Relaxed structures from a DFT study of Be on Al's site at the Sb core of the 30° Shockley partial in AlSb (F-43m)

They can include metastable forms and reference structures, such as a clean host or a free molecule. Learned potentials proposed many of the starting structures, and made any amorphous part.

The defect in the dipole's cell (Al287BeSb288, charge -1), relaxed in r2SCAN:
576
Lattice="23.3494 -21.4254 1.0394 22.1577 21.4254 -0.9375 0 0 17.4789" pbc="T T T"
Sb 13.611 10.249 -0.4
Al 16.154 11.131 -0.263
Al 31.295 11.156 -0.329
Sb 18.727 6.681 -0.211
Sb 26.31 6.671 -0.179
Al 21.257 7.563 -0.176
Al 28.824 7.561 -0.238
Sb 21.231 10.238 -0.19
Sb 28.793 10.231 -0.241
Al 23.757 11.125 -0.185
Sb 16.185 13.813 -0.234
Al 18.726 14.699 -0.157
Al 26.282 14.693 -0.175
Sb 23.868 3.106 -0.091
Al 18.791 4.007 -0.138
Al 26.382 3.999 -0.118
Sb 23.761 13.8 -0.146
Sb 18.797 17.375 -0.064
Sb 26.327 17.366 -0.091
Al 23.995 0.434 0.04
Al 21.339 18.281 -0.037
Al 16.554 0.446 0.055
Sb 14.107 -0.505 0.153
Al 14.064 -3.195 0.318
Al 29.268 -3.116 0.253
Sb 31.911 -7.559 0.422
Sb 34.465 -3.907 0.416
Al 11.68 -6.801 0.51
Al 34.444 -6.612 0.524
Sb 9.142 -7.622 0.65
Sb 11.623 -4.184 0.659
Al 6.69 -3.17 0.813
Al 37.028 -3.063 0.91
Sb 6.711 -0.468 0.947
Al 4.268 0.478 1.049
Sb 44.904 -0.462 1.166
Al 42.405 0.447 1.231
Sb 4.615 3.139 1.321
Sb 37.196 -0.403 1.366
Al 7.186 4.001 1.4
Sb 7.24 6.685 1.497
Al 37.579 4.084 1.615
Sb 37.618 6.746 1.655
Al 9.79 7.546 1.702
Sb 12.424 3.045 1.827
Sb 35.072 3.261 1.809
Al 32.585 7.627 1.804
Sb 32.567 10.284 1.83
Al 12.344 11.172 1.761
Sb 14.905 6.671 1.868
Sb 30.094 6.682 1.938
Sb 17.428 10.243 1.935
Al 14.949 3.988 1.953
Al 30.157 4.006 2.003
Sb 22.527 6.674 2.017
Al 17.441 7.563 1.959
Al 25.049 7.563 2.006
Sb 25.021 10.237 1.995
Al 19.963 11.128 1.992
Al 27.54 11.133 1.951
Sb 19.981 13.806 2.031
Sb 27.544 13.804 1.985
Al 22.511 14.698 2.049
Sb 10.44 -0.849 2.062
Sb 32.741 -0.45 2.119
Sb 20.073 3.114 2.069
Sb 27.651 3.108 2.069
Al 22.595 4 2.081
Sb 22.569 17.374 2.141
Al 25.099 18.275 2.115
Sb 25.299 -0.459 2.22
Al 20.23 0.444 2.246
Al 27.81 0.436 2.181
Sb 17.727 -0.452 2.296
Al 12.756 0.402 2.257
Sb 20.403 -18.297 2.395
Al 22.924 -17.392 2.358
Sb 22.993 -14.715 2.441
Al 22.986 -6.688 2.449
Sb 22.924 -4.015 2.377
Al 17.859 -3.126 2.405
Al 25.445 -3.129 2.381
Al 17.971 -13.801 2.505
Al 25.521 -13.825 2.452
Sb 17.974 -11.132 2.533
Sb 25.546 -11.147 2.483
Al 28.079 -10.261 2.531
Al 20.49 -10.246 2.484
Sb 20.466 -7.574 2.466
Sb 28.071 -7.582 2.501
Sb 15.361 -4.025 2.502
Sb 30.564 -4.009 2.48
Al 33.091 -3.074 2.532
Al 15.405 -6.697 2.551
Al 30.604 -6.687 2.582
Be 10.397 -3.279 2.614
Al 35.056 0.722 2.617
Sb 33.166 -11.18 2.69
Al 12.932 -10.271 2.675
Sb 12.909 -7.615 2.711
Sb 35.717 -7.554 2.741
Al 7.89 -6.688 2.838
Sb 8.062 -4.04 2.886
Al 38.267 -6.699 2.98
Al 8.224 0.415 3.002
Sb 38.328 -4.02 3.069
Al 40.892 -3.142 3.169
Sb 3.085 -0.465 3.237
Al 0.596 0.455 3.3
Sb 41.154 -0.472 3.397
Al 38.657 0.403 3.502
Sb 8.509 3.061 3.562
Sb 38.803 3.104 3.75
Al 11.075 3.906 3.941
Sb 11.075 6.613 3.916
Al 36.365 7.618 3.86
Al 33.868 4.183 4.004
Sb 33.827 6.821 3.995
Al 13.608 7.551 4.028
Sb 13.612 10.248 3.971
Al 31.31 11.157 4.033
Al 28.833 7.574 4.127
Sb 28.8 10.245 4.124
Al 16.152 11.137 4.109
Sb 16.175 13.821 4.14
Sb 16.25 3.109 4.177
Sb 31.425 3.109 4.175
Al 18.784 3.999 4.234
Al 26.384 4 4.248
Sb 18.722 6.675 4.159
Sb 26.319 6.674 4.188
Al 21.253 7.561 4.194
Sb 21.233 10.237 4.178
Al 23.76 11.129 4.183
Sb 23.774 13.805 4.22
Al 18.717 14.7 4.218
Al 26.298 14.703 4.182
Al 31.519 0.413 4.329
Sb 23.873 3.109 4.275
Sb 18.777 17.377 4.318
Sb 26.377 17.38 4.258
Al 21.317 18.28 4.338
Sb 21.533 -0.454 4.418
Sb 29.018 -0.459 4.412
Al 16.394 0.443 4.446
Al 24.036 0.438 4.396
Sb 24.169 -18.291 4.538
Al 19.147 -17.398 4.596
Al 26.708 -17.39 4.553
Sb 26.782 -14.711 4.641
Al 21.731 -13.822 4.634
Sb 24.256 -7.58 4.644
Sb 19.142 -4.018 4.585
Sb 26.727 -4.023 4.589
Al 21.651 -3.126 4.553
Al 29.253 -3.122 4.63
Sb 13.874 -0.477 4.558
Sb 19.213 -14.718 4.673
Al 29.323 -13.828 4.71
Sb 21.748 -11.144 4.666
Sb 29.36 -11.143 4.729
Al 24.273 -10.256 4.664
Al 16.715 -10.248 4.729
Sb 16.69 -7.581 4.718
Al 19.201 -6.69 4.653
Al 26.785 -6.697 4.671
Sb 11.503 -3.936 4.739
Al 14.035 -3.157 4.666
Sb 14.21 -11.153 4.825
Al 31.9 -10.252 4.849
Sb 31.916 -7.556 4.791
Sb 34.484 -3.905 4.781
Al 11.614 -6.622 4.86
Al 34.452 -6.611 4.89
Sb 9.135 -7.606 4.999
Al 6.766 -3.18 5.074
Sb 6.983 -0.485 5.233
Al 35.116 0.721 5.233
Al 37.069 -3.097 5.259
Al 4.463 0.445 5.372
Sb 44.824 -0.462 5.561
Al 42.327 0.45 5.638
Sb 37.432 -0.47 5.715
Sb 4.645 3.122 5.678
Al 7.205 3.991 5.738
Sb 7.251 6.678 5.852
Al 37.606 4.086 5.955
Sb 37.627 6.747 6.024
Sb 35.116 3.237 6.132
Al 9.796 7.546 6.063
Al 12.344 11.175 6.13
Sb 12.397 3.043 6.218
Sb 14.897 6.663 6.242
Al 32.579 7.637 6.206
Sb 32.564 10.293 6.21
Al 14.94 3.976 6.33
Al 30.147 4.012 6.341
Sb 30.088 6.687 6.306
Al 17.437 7.558 6.329
Sb 17.428 10.238 6.302
Al 27.533 11.116 6.32
Sb 20.078 3.113 6.434
Sb 27.643 3.109 6.439
Al 22.599 3.999 6.449
Sb 22.528 6.672 6.384
Al 25.049 7.557 6.372
Sb 25.014 10.23 6.364
Al 19.963 11.125 6.36
Sb 19.986 13.802 6.395
Sb 27.523 13.785 6.358
Al 22.516 14.698 6.411
Sb 32.96 -0.39 6.472
Sb 22.584 17.375 6.495
Al 25.115 18.282 6.456
Sb 17.755 -0.457 6.594
Sb 25.268 -0.462 6.612
Al 20.253 0.443 6.578
Al 27.767 0.437 6.582
Al 22.911 -17.39 6.732
Sb 20.386 -18.295 6.769
Sb 22.987 -14.713 6.813
Al 25.515 -13.817 6.824
Sb 20.464 -7.573 6.842
Al 22.984 -6.69 6.823
Sb 15.356 -4.035 6.826
Sb 22.92 -4.017 6.753
Sb 30.589 -3.987 6.845
Al 17.857 -3.13 6.754
Al 25.44 -3.131 6.755
Al 12.662 0.418 6.799
Al 17.977 -13.799 6.873
Sb 17.975 -11.13 6.907
Sb 25.547 -11.139 6.853
Al 28.081 -10.253 6.903
Al 20.492 -10.246 6.857
Sb 28.081 -7.572 6.87
Al 15.414 -6.706 6.903
Al 30.617 -6.671 6.949
Al 33.122 -3.04 6.889
Al 12.929 -10.269 7.003
Sb 12.908 -7.609 6.983
Sb 33.168 -11.181 7.057
Sb 35.712 -7.552 7.113
Al 10.403 -3.299 7.119
Al 7.878 -6.757 7.208
Sb 7.878 -4.099 7.294
Al 38.261 -6.695 7.361
Sb 38.309 -4.013 7.468
Sb 3.132 -0.456 7.525
Al 8.009 0.471 7.546
Al 40.871 -3.132 7.552
Al 0.635 0.455 7.615
Sb 10.373 -0.684 7.799
Sb 41.06 -0.455 7.821
Al 38.554 0.478 7.963
Sb 8.466 3.104 7.953
Sb 38.786 3.152 8.135
Al 36.36 7.627 8.225
Al 11.056 3.92 8.325
Al 33.867 4.061 8.347
Sb 11.065 6.623 8.29
Sb 13.612 10.25 8.34
Sb 33.852 6.733 8.352
Al 13.603 7.554 8.399
Al 31.295 11.147 8.407
Sb 16.273 3.111 8.545
Sb 31.39 3.137 8.533
Sb 18.729 6.683 8.528
Al 28.824 7.558 8.5
Sb 21.231 10.238 8.549
Sb 28.791 10.229 8.496
Al 16.155 11.132 8.476
Sb 16.185 13.814 8.505
Al 31.605 0.474 8.615
Sb 23.868 3.105 8.648
Al 18.795 4.01 8.6
Al 26.382 3.998 8.621
Sb 26.309 6.67 8.56
Al 21.258 7.564 8.563
Al 23.757 11.125 8.553
Sb 23.76 13.8 8.592
Al 18.727 14.699 8.582
Al 26.281 14.689 8.555
Sb 26.309 17.364 8.638
Sb 29.097 -0.449 8.746
Sb 18.799 17.376 8.674
Al 21.341 18.281 8.698
Sb 21.484 -0.453 8.8
Al 23.995 0.433 8.78
Al 16.566 0.452 8.788
Sb 24.179 -18.292 8.896
Al 26.718 -17.393 8.905
Al 21.635 -3.125 8.923
Sb 14.113 -0.492 8.876
Al 19.147 -17.392 8.975
Sb 19.212 -14.713 9.046
Sb 26.787 -14.714 9
Al 21.731 -13.82 9.007
Sb 21.752 -11.143 9.037
Al 24.276 -10.253 9.036
Sb 24.263 -7.577 9.013
Al 19.188 -6.687 9.024
Al 26.791 -6.69 9.04
Sb 19.12 -4.013 8.954
Sb 26.738 -4.014 8.957
Al 14.135 -3.176 9.036
Al 29.267 -3.116 8.993
Al 29.33 -13.839 9.07
Sb 29.361 -11.152 9.096
Al 16.703 -10.25 9.099
Sb 16.674 -7.578 9.09
Sb 14.185 -11.128 9.19
Al 31.899 -10.256 9.217
Sb 31.912 -7.56 9.161
Al 11.688 -6.86 9.232
Sb 11.701 -4.232 9.224
Sb 34.466 -3.907 9.156
Al 34.445 -6.612 9.263
Sb 9.137 -7.626 9.376
Al 6.659 -3.156 9.495
Al 37.029 -3.063 9.65
Sb 6.705 -0.461 9.668
Al 4.257 0.479 9.781
Sb 44.905 -0.462 9.904
Al 42.406 0.447 9.971
Sb 37.196 -0.403 10.106
Sb 4.613 3.139 10.059
Al 7.183 4.005 10.132
Sb 7.239 6.688 10.234
Al 37.578 4.087 10.355
Sb 37.616 6.75 10.394
Al 9.791 7.546 10.441
Sb 35.072 3.262 10.548
Al 32.586 7.624 10.543
Al 12.344 11.172 10.5
Sb 12.438 3.068 10.568
Sb 14.909 6.681 10.607
Sb 32.567 10.283 10.569
Sb 10.437 -0.677 10.728
Al 14.964 4.001 10.693
Al 30.157 4.005 10.743
Sb 30.093 6.681 10.677
Al 17.446 7.568 10.699
Al 25.046 7.558 10.746
Sb 17.43 10.246 10.675
Sb 25.014 10.231 10.735
Al 19.965 11.13 10.732
Al 27.533 11.117 10.69
Sb 27.525 13.787 10.725
Sb 20.072 3.113 10.808
Sb 27.651 3.108 10.809
Al 22.594 3.998 10.821
Sb 22.525 6.671 10.756
Sb 19.982 13.808 10.77
Al 22.512 14.698 10.788
Sb 32.741 -0.45 10.859
Al 27.81 0.436 10.921
Sb 22.568 17.375 10.88
Al 25.095 18.279 10.853
Sb 17.724 -0.451 11.036
Sb 25.299 -0.459 10.96
Al 12.819 0.439 10.998
Al 20.23 0.444 10.986
Sb 20.403 -18.297 11.134
Al 22.924 -17.392 11.097
Sb 22.92 -4.014 11.117
Al 17.868 -3.125 11.145
Al 25.443 -3.129 11.121
Sb 22.993 -14.715 11.18
Al 17.971 -13.801 11.245
Al 25.521 -13.825 11.191
Sb 25.546 -11.147 11.222
Al 20.49 -10.246 11.224
Sb 20.466 -7.573 11.206
Sb 28.072 -7.583 11.24
Al 22.986 -6.688 11.189
Sb 15.368 -4.03 11.241
Sb 30.564 -4.009 11.22
Sb 17.973 -11.132 11.272
Al 28.079 -10.262 11.269
Al 15.416 -6.704 11.29
Al 30.604 -6.687 11.321
Al 33.091 -3.074 11.271
Sb 33.166 -11.181 11.43
Al 12.934 -10.281 11.412
Sb 12.916 -7.62 11.447
Al 10.407 -3.291 11.358
Al 35.056 0.722 11.357
Sb 35.717 -7.554 11.48
Al 7.88 -6.755 11.579
Sb 7.889 -4.092 11.639
Al 38.268 -6.699 11.719
Al 8.167 0.448 11.742
Sb 38.33 -4.02 11.809
Al 40.895 -3.142 11.908
Sb 3.089 -0.463 11.977
Al 0.597 0.455 12.04
Sb 41.154 -0.472 12.137
Al 38.657 0.403 12.241
Sb 8.503 3.078 12.303
Sb 38.803 3.105 12.488
Al 36.364 7.621 12.601
Al 11.08 3.904 12.689
Al 33.868 4.183 12.744
Sb 11.074 6.612 12.657
Sb 33.827 6.822 12.735
Sb 13.612 10.248 12.711
Al 13.608 7.551 12.769
Al 16.152 11.137 12.849
Al 31.31 11.146 12.776
Sb 16.25 3.109 12.92
Sb 31.425 3.11 12.915
Sb 18.722 6.674 12.899
Sb 26.318 6.673 12.928
Al 21.252 7.56 12.935
Al 28.832 7.571 12.867
Sb 21.231 10.236 12.918
Sb 28.798 10.241 12.866
Al 23.758 11.127 12.924
Sb 16.176 13.822 12.88
Al 26.295 14.697 12.93
Sb 23.872 3.108 13.015
Al 18.785 3.998 12.975
Al 26.383 3.999 12.988
Sb 23.771 13.804 12.961
Al 18.718 14.7 12.958
Sb 26.35 17.377 13.008
Al 24.034 0.437 13.136
Al 31.519 0.414 13.068
Sb 18.78 17.377 13.058
Al 21.32 18.28 13.08
Sb 21.531 -0.455 13.159
Sb 29.019 -0.459 13.151
Al 16.394 0.443 13.19
Sb 24.168 -18.291 13.277
Al 19.147 -17.398 13.336
Al 26.707 -17.389 13.292
Sb 19.137 -4.017 13.332
Sb 26.727 -4.023 13.328
Al 21.648 -3.126 13.294
Sb 13.867 -0.473 13.315
Sb 19.213 -14.718 13.412
Sb 26.782 -14.711 13.38
Al 21.731 -13.822 13.373
Al 29.323 -13.827 13.449
Sb 21.748 -11.144 13.405
Al 24.273 -10.256 13.403
Sb 24.256 -7.58 13.383
Al 19.202 -6.689 13.394
Al 26.785 -6.697 13.411
Al 14.089 -3.145 13.421
Al 29.253 -3.122 13.37
Sb 29.36 -11.143 13.468
Al 16.715 -10.25 13.47
Sb 16.692 -7.582 13.461
Sb 31.917 -7.556 13.53
Sb 34.485 -3.905 13.52
Sb 14.208 -11.149 13.57
Al 31.9 -10.252 13.589
Al 11.627 -6.688 13.619
Al 34.452 -6.611 13.629
Sb 11.582 -3.995 13.648
Sb 9.131 -7.614 13.752
Al 6.723 -3.161 13.879
Al 37.07 -3.096 13.998
Sb 6.987 -0.477 13.989
Al 35.116 0.721 13.972
Al 4.459 0.448 14.117
Sb 44.827 -0.462 14.301
Al 42.329 0.45 14.378
Sb 4.642 3.124 14.419
Sb 37.432 -0.47 14.453
Al 7.2 3.997 14.486
Sb 7.25 6.682 14.592
Al 37.606 4.086 14.694
Sb 37.627 6.748 14.764
Al 9.796 7.546 14.805
Sb 35.116 3.238 14.872
Al 32.579 7.637 14.947
Al 12.344 11.175 14.87
Sb 12.394 3.034 14.964
Sb 14.896 6.659 14.983
Sb 30.088 6.687 15.047
Sb 17.427 10.237 15.042
Sb 32.564 10.293 14.955
Al 14.937 3.972 15.073
Al 30.147 4.012 15.081
Sb 22.527 6.671 15.124
Al 17.435 7.556 15.069
Al 25.048 7.557 15.113
Sb 25.013 10.229 15.104
Al 19.962 11.124 15.1
Al 27.532 11.115 15.063
Sb 19.985 13.802 15.136
Sb 27.522 13.783 15.104
Sb 32.961 -0.39 15.211
Sb 20.077 3.113 15.176
Sb 27.643 3.109 15.179
Al 22.598 3.998 15.19
Al 22.515 14.698 15.154
Sb 22.582 17.374 15.241
Al 25.113 18.283 15.218
Sb 17.75 -0.458 15.339
Al 20.25 0.443 15.318
Al 27.768 0.437 15.322
Sb 25.268 -0.462 15.351
Sb 20.387 -18.295 15.509
Al 22.912 -17.391 15.472
Sb 22.92 -4.017 15.493
Al 17.855 -3.13 15.507
Al 25.44 -3.131 15.494
Sb 22.987 -14.713 15.552
Al 17.977 -13.799 15.612
Al 25.515 -13.817 15.563
Sb 17.975 -11.129 15.648
Sb 25.547 -11.139 15.592
Al 28.082 -10.253 15.642
Al 20.491 -10.246 15.596
Sb 20.464 -7.573 15.583
Sb 28.081 -7.572 15.61
Al 15.416 -6.704 15.646
Al 22.984 -6.69 15.563
Sb 15.353 -4.034 15.601
Sb 30.589 -3.987 15.584
Al 33.122 -3.04 15.628
Al 12.647 0.409 15.57
Al 30.617 -6.671 15.688
Sb 33.168 -11.181 15.797
Al 12.93 -10.271 15.755
Sb 12.914 -7.611 15.759
Sb 35.713 -7.552 15.853
Al 7.877 -6.759 15.969
Al 10.395 -3.298 15.989
Al 38.26 -6.695 16.101
Sb 7.871 -4.102 16.055
Sb 38.309 -4.013 16.207
Al 40.871 -3.132 16.292
Sb 3.136 -0.455 16.273
Al 8.018 0.467 16.314
Al 0.638 0.456 16.356
Sb 10.372 -0.682 16.604
Sb 41.06 -0.455 16.56
Al 38.555 0.477 16.702
Sb 8.462 3.105 16.694
Sb 38.786 3.152 16.874
Sb 11.064 6.621 17.03
Al 36.361 7.625 16.966
Al 11.052 3.918 17.071
Al 33.867 4.061 17.087
Sb 33.852 6.732 17.093
Al 13.601 7.552 17.139
Sb 16.269 3.106 17.286
Sb 31.39 3.137 17.273
Al 31.605 0.474 17.355
Sb 21.484 -0.453 17.539
Sb 29.097 -0.449 17.485
Sb 24.179 -18.291 17.637
Al 26.718 -17.393 17.649
Al 19.147 -17.392 17.715
Sb 26.787 -14.714 17.74
Al 21.732 -13.82 17.746
Sb 19.124 -4.013 17.699
Sb 26.739 -4.015 17.696
Al 21.637 -3.125 17.663
Sb 19.212 -14.713 17.785
Al 29.33 -13.839 17.814
Sb 29.361 -11.152 17.836
Sb 21.753 -11.143 17.776
Al 24.277 -10.253 17.775
Al 16.703 -10.247 17.84
Sb 16.673 -7.577 17.834
Sb 24.263 -7.577 17.752
Al 19.187 -6.687 17.765
Al 26.792 -6.69 17.779
Sb 14.187 -11.131 17.937
Al 31.899 -10.256 17.957
